| crystal | space group | case | method | remark | result |
|---|---|---|---|---|---|
| alpha-quartz SiO2 | P3221 | Sb on Si's site, charge -1, atom: O with 1 Si at 1.58 Å and 1 Sb at 2.08 Å, 2.1 Å from the defect | r²SCAN ΔSCF | such values missed their lab check | O 1s BE shift vs. pristine crystal -3.19 eV; initial-state O 1s binding-energy shift with respect to the pristine crystal -2.36 eV; core-hole screening component of the oxygen 1s XPS chemical shift vs. the defect-free crystal -0.83 eV |
| gaseous SF | - | name: sulfur monofluoride | CCSD(T)//ωB97X-D3(BJ) | not checked against measurements | vertical ionization energy 10.25 eV; vertical electron affinity EA_v 2.04 eV; VDE of the anion 2.38 eV |
| gaseous MoFCl4 | - | name: tetrachlorofluoromolybdenum | CCSD(T)//ωB97X-D3(BJ) | not checked against measurements; a large triples correction | vertical ionization energy 9.41 eV |
| the gas-phase reaction Ni(CO)3(PMe3) → Ni(CO)2(PMe3) + CO | - | - | a collision-limit estimate on ωB97M-V//PBE0-D3(BJ) | not checked against measurements; unsure, as CCSD(T) disagrees | log10 k∞ (s⁻¹), upper bound, 200 °C 6.8; log10 k∞ (s⁻¹), upper bound, 300 °C 8.9; log10 k∞ (s⁻¹), upper bound, 400 °C 10.4 |
| isolated neutral S–Ta atom pair | - | lowest state found, impact parameter b = 0, vs. Ecm | scalar-relativistic CCSD(T) | not checked against measurements; lacks spin-orbit coupling, which matters here | distance of closest approach at 1 eV 1.647 Å; distance of closest approach at 3 eV 1.601 Å; distance of closest approach at 10 eV 1.487 Å; distance of closest approach at 30 eV 1.309 Å; distance of closest approach at 300 eV 0.813 Å |
| MoSi2 (molybdenum disilicide) | I4/mmm | freestanding (110) thin film (t = 0.23 nm), conduction along [1-10] at 300 K, thickness of 1 atomic plane | RPBE on rescaled r²SCAN geometries | not checked against measurements | ballistic conductance per unit width 5.27 G₀/nm; ballistic conductance per unit area 1.79 ×10¹⁵ S/m²; bulk-normalized ballistic conductance per area 15.4; conductivity ratio σ/σ_bulk assuming equal, constant relaxation times 23.4; majority-spin ballistic conductance fraction G_maj/(G_maj + G_min) 43 % |
| the reaction N2* → 2 N* on Ir(211) precovered with 11.0 F per nm² | - | 1.09 nm² cell | harmonic transition-state theory on r²SCAN+rVV10//rev-vdW-DF2 | the same calculation in rev-vdW-DF2 missed its lab check on clean surfaces' barriers; the layer rearranges into a higher form than its reference, and a lower one may exist; the barrier may be too high, as the path starts above the reactants' lowest state | decadic logarithm of the forward rate coefficient in s⁻¹ at 200 °C -9.3; decadic logarithm of the forward rate coefficient in s⁻¹ at 300 °C -5.6; decadic logarithm of the forward rate coefficient in s⁻¹ at 400 °C -3.0; log10 of the backward rate constant in site⁻¹ s⁻¹ at 300 °C and unit coverages 10.4 |
| the reaction HF* → F* + H* on Al-terminated θ-CuAl2(001) | - | - | harmonic transition-state theory on RPBE//rev-vdW-DF2 | the saddle is mainly another motion than the bond's breaking | decadic logarithm of the forward rate coefficient in s⁻¹ at 200 °C 12.6; decadic logarithm of the forward rate coefficient in s⁻¹ at 300 °C 12.7; decadic logarithm of the forward rate coefficient in s⁻¹ at 400 °C 12.7; log10 of the backward rate constant in site⁻¹ s⁻¹ at 300 °C and unit coverages -1.1; log10 of the reaction probability per gas-surface collision at 300 °C -1.6 |
| B- and P-doped silica glass with B:P:Si = 3:2:14 (simulated as Si28B6P4O75) | - | reaction P-O + HF → P-F + H-O of one molecule with one P-O bond, at one 1.57 Å bond picked for a low transition state and for a low product, with the attacked P bonded to 4 O, and the leaving O to 1 P and 1 Si at an angle of 151° to the bond, in the product | r²SCAN+rVV10 | the glass is a bond-switching model | atoms-in-molecules (AIM) charge on the P undergoing attack 3.78 e; net Bader charge on the departing O -1.50 e; net Bader charge on the reacting molecule's F -0.81 e; Bader charge on the transferred H atom 0.69 e |
| isolated neutral Na–Mn atom pair | - | lowest state found, impact parameter b = 0, vs. Ecm | scalar-relativistic r²SCAN | not checked against measurements | distance of closest approach at 1 eV 2.126 Å; distance of closest approach at 3 eV 1.785 Å; distance of closest approach at 10 eV 1.424 Å; distance of closest approach at 30 eV 1.144 Å; distance of closest approach at 100 eV 0.861 Å; distance of closest approach at 300 eV 0.611 Å |
| SiCl2CH3* dissociation into SiClCH3* and Cl* on the Si-terminated C49-TiSi2(021) surface (a < c < b) | - | - | harmonic transition-state theory on optB88-vdW//rev-vdW-DF2 | the same calculation in rev-vdW-DF2 missed its lab check on barriers; the saddle is mainly another motion than the bond's breaking | decadic logarithm of the forward rate coefficient in s⁻¹ at 200 °C 6.6; decadic logarithm of the forward rate coefficient in s⁻¹ at 300 °C 7.6; decadic logarithm of the forward rate coefficient in s⁻¹ at 400 °C 8.3; log10 of the backward rate constant in site⁻¹ s⁻¹ at 300 °C and unit coverages 4.3 |
| Cu (copper) | Fm-3m | pair of substitutional Ta and Cl atoms on the Cu sublattice, supercell with 108 lattice sites | RPBE on rescaled r²SCAN geometries | the same calculation in r2SCAN missed its lab check on indium's pairs in Cu and Ag; the interaction reaches far, so further shells and periodic images may matter | binding energy of the lowest-energy configuration found (positive = attractive) 0.129 eV |
| Ru(0001), with a quarter layer of O in hcp hollows (2×2) | - | Cl atom (bonded to Ru of the surface) of reacted SOCl2 (split into OS (on Ru) and 2 × Cl (on Ru)), coverage 0.99 per nm² | r²SCAN ΔSCF on r²SCAN+rVV10 geometries | other products may be lower | Fermi-referenced Cl 2p3/2 XPS binding energy calibrated to a single measured peak 196.98 eV |
| wurtzite aluminum nitride | - | hydrogen interstitial defect adjacent to a nitrogen vacancy defect, charge -1, spin 1/2, about C1 symmetry, nucleus: Al with 1 H at 1.65 Å and 3 N at 1.94 to 1.96 Å, 3.08 Å from the atom with the most spin, mean of 2 alike | r²SCAN on HSE06 geometries | the isotropic part lacks core polarization | ²⁷Al isotropic hyperfine coupling constant 98.9 MHz; axial part b of the aluminum-27 hyperfine interaction (A∥ = A_iso + 2b) 10.1 MHz |
| beryllium-doped ZrO2, monoclinic P21/c polymorph, 3.12% cation-site substitution, 1.56% of O sites vacant as compensation | - | zero pressure, one Zr31BeO63 SQS | DFT-LDA | not checked against measurements | energy above the polar orthorhombic phase (Pca2_1) -48.4 meV per formula unit |
| the reaction SiH2Br2* → SiHBr2* + H* on Mo(110) | - | - | r²SCAN+rVV10//rev-vdW-DF2 | not checked against measurements | ΔrE for separately adsorbed species -0.05 eV |
| substitutional Zn on the Ta site in amorphous TaC | - | sample mean, one value per site | PBEsol on r²SCAN geometries | not checked against measurements; a learned potential made the glass | substitutional formation energy referenced to bulk Zn and bulk Ta 2.87 eV |
| (111) face of TiN with a full O adlayer, one-third H-capped, occupying the positions of the missing next N layer | - | F atom (in F2N; bonded to N, and to Ti of the surface) of reacted NF3 (split into F2N (on Ti) and F (on Ti)), adsorbed at an areal density of 1.08/nm² | r²SCAN on r²SCAN+rVV10 geometries | an idealized termination; other products may be lower | Bader charge on F in the ground state -0.40 e; QTAIM charge of F in the presence of the core hole, including the hole's charge 0.07 e; core-hole-induced increase in the adsorbate's Bader electron count (overestimates CT) 0.76 |
| gas-phase dissociation SiF3(NHMe)⁻ → SiF2(NHMe)⁻ + F | - | - | ωB97M-V//ωB97X-D3(BJ) | not checked against measurements; the ion is at best metastable; a dipole-bound anion wouldn't show in this basis | dissociation energy (T = 0 K) 4.36 eV |
| amorphous indium gallium zinc oxide with an atomic ratio of In:Ga:Zn = 1:3:6 | - | 21 Ga atoms, melt-quench model no. 2, without defects | r2SCAN meta-GGA | such values missed their lab check; a learned potential made the glass | absolute gallium-71 quadrupolar coupling C_Q averaged over all gallium atoms 18.1 MHz; site-averaged magnitude of the ⁷¹Ga NMR quadrupolar coupling C_Q (16 sites with 4 O in the first coordination shell) 17.8 MHz; site-averaged magnitude of the ⁷¹Ga NMR quadrupolar coupling C_Q (5 sites with 5 O in the first coordination shell) 19.0 MHz |
| the gas-phase ion-pair formation e⁻ + Ni(CO)2(CNMe) → Ni(CO)2⁺ + CNMe⁻ (as loosely held pieces) + e⁻ | - | CNMe: methyl isocyanide | ωB97M-V//ωB97X-D3(BJ) | not checked against measurements; far from the other functionals; the double hybrid and the other functionals disagree | thermochemical threshold at 0 K 8.88 eV |
| polar orthorhombic (Pca21) HfO2 with Se on 6.25% of the anion sites | - | σ = 0, Hf32O60Se4 cell, uniform +P → tetragonal → −P switching | r²SCAN+rVV10 | not checked against measurements; the tetragonal structure is no minimum here, so the path may pass by others | energy barrier for polarization reversal 135.2 meV per formula unit; E_reversed − E_initial (dopants fixed in place) 0.0 meV per formula unit; c-axis spontaneous polarization, half the polarization change on switching 67.1 μC/cm² |
| Mg and Ta co-doped wurtzite GaN (4.17% and 2.08% of cation sites, respectively) | - | zero pressure, one Ga45Mg2TaN48 SQS | r²SCAN+rVV10 | - | mass density ρ 6.117 g/cm^3; effective polar phonon frequency normal to the c axis 550 cm^-1; effective polar-mode frequency along the c-axis 522 cm^-1 |
| amorphous In2O3 | - | H atom (neighbours In at 1.94 Å (which has 4 O), In at 1.96 Å (5 O); nearest O at 2.64 and 2.67 Å) at an O vacancy holding two H (charge +2; as one H on metal and a hydroxyl; the missing O was bonded to 4 In; nearest metals In at 2.0 Å, In at 2.1 Å, In at 2.7 Å, In at 2.8 Å and In at 3.8 Å) | HSE06 on r²SCAN geometries | such values missed their lab check, which had only other elements; a learned potential made the glass | quadrupolar coupling C_Q(²H) 0.054 MHz; quadrupole asymmetry parameter η 0.21 |
| gaseous Mg(NH2)(NEtMe) | - | name: amido(ethylmethylamido)magnesium | binary-encounter-Bethe (BEB) theory on Hartree-Fock orbitals with an ωB97M-V threshold | not checked against measurements | 8 eV total electron ionisation (EI) cross-section 0.144 Å²; 10 eV total electron ionisation (EI) cross-section 0.707 Å²; 12 eV total electron ionisation (EI) cross-section 1.46 Å²; 15 eV total electron ionisation (EI) cross-section 3.00 Å²; 20 eV total electron ionisation (EI) cross-section 6.45 Å²; 30 eV total electron ionisation (EI) cross-section 11.4 Å² |
| Ni adatom on free-standing 1H-WSe2 monolayer with a WSe_3 vacancy cut from the upper face, one W removed with three of its Se neighbours | - | - | r²SCAN+rVV10 | this method missed its lab check | maximum binding energy over all sites, relative to the free atom (positive = bound) 5.02 eV; energy at the most stable site relative to bulk Ni -0.17 eV; energy at the most stable site relative to an adatom on the pristine sheet -2.42 eV |
| one Cu atom on substrate-free graphene with a V6 hole (one C6 ring removed) and one H attached to each of its 6 rim atoms | - | - | rev-vdW-DF2 on r²SCAN+rVV10 geometries | the same calculation in r2SCAN+rVV10 missed its lab check | maximum binding energy over all sites, relative to the free atom (positive = bound) 0.69 eV; energy at the most stable site relative to an adatom on the pristine sheet -0.31 eV |
| wet-chemical oxidation of the Ge–Ge bond in the germanium model GeH2(OH)-GeH3 with aqueous H2O2 as the oxidant | - | microsolvated by 3 additional H2O, c(etchant) = 1 mol/L, oxidation in multiple steps | PBE0-D3(BJ)/SMD//B3LYP-D4 | this method missed its lab check; the change with temperature is unreliable; ωB97M-V's barriers for Ge and SiGe are far above those from measured etch rates | log10 of the reaction rate per bond in 1/s from the Eyring equation at 80 °C with 1 M etchant -8.9 |
| amorphous Si3N4 film surface with NH2 and NH site densities of 4.3 and 4.3 nm⁻², respectively | - | benzoic acid adsorbed, lateral cell area 1.16 nm², under 10 Pa of gas | transition-state theory on rev-vdW-DF2//r²SCAN+rVV10 | not checked against measurements; one patch of a glass that a learned potential made; the slab has a lower form | log10 θeq of the intact molecule at 250 °C, neglecting reactions -3.9 |
| the gas-phase silylation Ni(acac)2 + Si2H6 → Ni(SiH3)(acac) + SiH3OC(CH3)(CHC(CH3)(O)) | - | acac: acetylacetonate | ωB97M-V//ωB97X-D3(BJ) | not checked against measurements; the saddle lies below the separated products; a ground state's spin is unsure | ΔH‡ (298 K, triplet path, vs. separated reactants) 80.3 kJ mol⁻¹ |
| LiRh2Ge | Fm-3m | crystal structure from r2SCAN | HSE06 + Boltzmann transport with a constant mean free path | not checked against measurements | transverse orbital magnetoresistance ratio averaged over three axes for field times mean free path of 100 T nm 0.29 %; transverse orbital magnetoresistance ratio averaged over three axes for field times mean free path of 1000 T nm 14 %; longitudinal Lorentz-force magnetoresistance Δρ/ρ0 (three-axis mean, B × mean free path = 100 T nm) 0.084 %; longitudinal Lorentz-force magnetoresistance Δρ/ρ0 (three-axis mean, B × mean free path = 1000 T nm) 2.3 % |
| CaF2 (calcium fluoride) | Fm-3m | silicon substitutional on fluorine | DD-RSH-CAM | - | minimum Si–F interatomic distance in charge state +1 1.77 Å; Si displacement from the ideal lattice site, charge state +1 1.86 Å; minimum Si–Ca interatomic distance in charge state -1 2.59 Å; Si displacement from the ideal lattice site, charge state -1 0.67 Å; minimum Si–Ca interatomic distance in charge state -2 2.57 Å; Si displacement from the ideal lattice site, charge state -2 1.05 Å |